{"compound": "Ti-Ni-Al compound Ti2NiAl3", "space_group": "#166", "method": "HSE", "second-order elastic constant C33 [GPa]": 294.7, "second-order elastic constant C44 [GPa]": 97.97, "ν_VRH": 0.203, "speed of sound (longitudinal, polycrystalline) [km/s]": 7.886, "transverse acoustic velocity v_T in polycrystalline form [km/s]": 4.815, "Debye temperature (elastic) [K]": 646.8}
{"compound": "Ru-Cu-Al compound RuCuAl", "space_group": "#129", "method": "GGA-PBEsol", "volume [Å3/atom]": 12.7}
{"compound": "strontium ruthenium aluminum oxide (Sr2RuAlO6)", "space_group": "#225", "method": "MACE-MPA-0 (machine-learned potential)", "remark": "not the ground state", "volume [Å3/atom]": 11.8}
{"compound": "CsLiMnTe2", "space_group": "I-4m2", "method": "PBEsol+DMFT", "remark": "not the ground state", "theoretical electronic band gap [eV]": 2.70}
{"compound": "strontium manganese palladium oxide (Sr4MnPdO6)", "space_group": "#12", "method": "GAM", "remark": "doubtful", "E_form [eV/atom]": -1.91}
{"compound": "FeCo5", "space_group": "P-62m", "method": "GGA-PBEsol", "volume [Å3/atom]": 10.5}
{"compound": "rubidium iron arsenide (RbFe2As2)", "space_group": "#139", "method": "GGA-PBEsol", "magnetic moment [μ_B/atom]": 0.29}
{"compound": "AlIn2PTe3", "space_group": "#8", "method": "DFT-LDA", "remark": "doubtful: differences from other cells or methods may come from unequal k-meshes, smearings or other settings", "highest phonon frequency at q = 0 for the cell used in the calculation [cm^-1]": 370.3}
{"compound": "rock-salt ZnO", "space_group": "Fm-3m", "system": "-1.5% uniaxial strain along [111]", "method": "r²SCAN+D4", "theoretical minimum direct band gap [eV]": 3.036, "measured": "unstrained ZnO (wurtzite, P63mc): band gap 3.2 eV"}
{"compound": "2H-carborundum", "space_group": "#186", "system": "-1.6% uniaxial strain parallel to [1-100]", "method": "SCAN", "E_strain [meV atom⁻¹]": 4.309, "uniaxial stress (+ tensile, − compressive) [GPa]": -8.329}
{"compound": "ZnIn2", "space_group": "I4/mcm", "method": "r²SCAN", "E_form [eV/atom]": 0.03}
{"compound": "Nb5HfC3N3", "space_group": "#156", "method": "MACE-MPA-0 (machine-learned potential)", "frequency of the lowest Γ-point optical mode (negative values denote imaginary frequencies) [cm^-1]": 77.03}
{"compound": "Zn2La2PSbO2", "space_group": "#99", "system": "+1.5% uniaxial strain parallel to [100]", "method": "HSE", "theoretical electronic band gap [eV]": 0.72}
{"compound": "Bi4Sb2S3", "space_group": "#164", "system": "+0.75% biaxial strain parallel to (0001)", "method": "HSE06+D3", "theoretical minimum direct band gap [eV]": 0.944, "E_strain [meV atom⁻¹]": 1.041, "mean biaxial stress (tension positive) [GPa]": 0.774}
{"compound": "W-Mo-Ni compound WMo2Ni", "space_group": "#139", "method": "DFT-LDA", "mean density of states in a window of roughly ±0.2 eV centred on E_F [states/eV per atom]": 0.895, "⟨v_F⟩ [10⁵ m/s]": 3.910}
{"compound": "Mg6Al2N", "space_group": "Fm-3m", "system": "on the lattice of Mg6Ga2N", "method": "r²SCAN", "λ": 0.333, "electron mean free path at 300 K [nm]": 11.60}